Within r2SCAN+rVV10, NbTeIBr2 (space group P2/c) is found to have a density of 5.25 g/cm³, an energy above competing phases of -3 meV/atom and a cohesive energy of 3.53 eV/atom.